At the B3LYP-D4/C-PCM with 12 explicit outer waters level, [Pt(C$_3$H$_4$N$_2$)(OH)$_4$(H$_2$O)](aq) (octahedral, singlet, ligand bound by 1 ring N, protonated at ring N; ligand, in any protonation state: pyrazole) shows an average Pt–N bond distance to the ligand ring of 2.037 Å, a mean Pt–OH bond distance of 2.006 Å, a mean Pt–O(water) bond distance of 2.074 Å, a number of H-bonds donated to outer-shell waters of 5 and a number of H-bonds accepted from outer-shell waters of 6.